DFT results

Q: What does r2SCAN meta-GGA give for rhombohedral Co3FeHf2 (R-3m)?
A: The hafnium 5d occupation number per atom is 3.2, the hafnium 5d band centre (filled states only, Fermi level at zero) is -2.76 eV, the iron 3d occupation number per atom is 6.7, the iron 3d band centre (filled states only, Fermi level at zero) is -3.02 eV, the cobalt 3d occupation number per atom is 7.8 and the cobalt 3d band centre (filled states only, Fermi level at zero) is -2.60 eV.

Q: What does r2SCAN meta-GGA give for hexagonal SnHf6Sb2 (P-62m)?
A: The hafnium 5d occupation number per atom is 3.2, the hafnium 5d band centre (filled states only, Fermi level at zero) is -2.22 eV, the tin 5s occupation number per atom is 1.2, the tin 5s band centre (filled states only, Fermi level at zero) is -8.89 eV, the tin 5p occupation number per atom is 3.0 and the tin 5p band centre (filled states only, Fermi level at zero) is -3.58 eV.

Task: estimate the r2SCAN meta-GGA result for cubic V6GeSi (Pm-3).
Answer: silicon 3p occupation number per atom 3.2 and silicon 3p band centre (filled states only, Fermi level at zero) -3.53 eV

Task: estimate the r²SCAN+rVV10 result for NbTe5 (Cmcm).
Answer: niobium 4d occupation number per atom 4.3, niobium 4d band centre (filled states only, Fermi level at zero) -2.92 eV, tellurium 5s occupation number per atom 1.9, tellurium 5s band centre (filled states only, Fermi level at zero) -11.76 eV, tellurium 5p occupation number per atom 4.1 and tellurium 5p band centre (filled states only, Fermi level at zero) -3.50 eV

Q: What does r2SCAN meta-GGA give for tetragonal PtCaSrBa2 (P4/mmm)?
A: The barium 5p occupation number per atom is 6.0, the barium 5p band centre (filled states only, Fermi level at zero) is -14.08 eV, the platinum 5d occupation number per atom is 9.5 and the platinum 5d band centre (filled states only, Fermi level at zero) is -2.91 eV.

Task: estimate the r2SCAN meta-GGA result for tetragonal Pt3PdLa2P4 (P-4m2).
Answer: platinum 5d occupation number per atom 8.8, platinum 5d band centre (filled states only, Fermi level at zero) -4.40 eV, phosphorus 3p occupation number per atom 3.5 and phosphorus 3p band centre (filled states only, Fermi level at zero) -4.58 eV

Task: estimate the r2SCAN meta-GGA result for Mg2In6Ga (C2/m).
Answer: indium 5s occupation number per atom 1.3, indium 5s band centre (filled states only, Fermi level at zero) -4.90 eV, indium 5p occupation number per atom 2.0, indium 5p band centre (filled states only, Fermi level at zero) -3.56 eV, gallium 4s occupation number per atom 1.5 and gallium 4s band centre (filled states only, Fermi level at zero) -5.21 eV

Q: What does r²SCAN+U give for monoclinic Ti20Ba3O40 (C2/m)?
A: The barium 5p occupation number per atom is 5.9, the band center ε_5p − E_VBM of occupied Ba states is -13.50 eV, the titanium 3d occupation number per atom is 1.9, the band center ε_3d − E_VBM of occupied Ti states is -5.33 eV, the oxygen 2p occupation number per atom is 5.0 and the band center ε_2p − E_VBM of occupied O states is -5.00 eV.